{"formula": "Zn4SeS3", "sg": "P-43m", "case": "Li on Zn's site, an ordered alloy", "xc": "HSE06 hybrid DFT", "remark": "this charge state isn't settled", "r_min(Li–S), charge state q = +1 [angstrom]": 2.25, "Li displacement from the ideal lattice site, charge state +1 [angstrom]": 0.51, "r_min(Li–S), charge state q = -1 [angstrom]": 2.36, "Li displacement from the ideal lattice site, charge state -1 [angstrom]": 0.06}
{"formula": "ordered GeSe0.25S0.75", "sg": "P-1", "case": "Li at an interstitial site, atomically ordered alloy", "xc": "DD-RSH-CAM", "r_min(Li–S), charge state q = +1 [angstrom]": 2.32}